| Crystal | System | Functional | Hirshfeld charge on the Li atom [e] | Hirshfeld charge on the F atom [e] |
|---|---|---|---|---|
| gaseous LiF | name: lithium fluoride | ωB97X-D3(BJ) | 0.62 | -0.62 |